With r2SCAN, we obtain for C54 TiSi2(001) with one adsorbed S atom per cell (157 Å² surface cell, with a the shortest axis and c the longest) (remark: the bare face reconstructs in this cell) a mean Si-S nearest-neighbour distance for bonds between added atoms and the substrate of 2.25 Å and a mean Ti-S nearest-neighbour distance for bonds between added atoms and the substrate of 2.73 Å.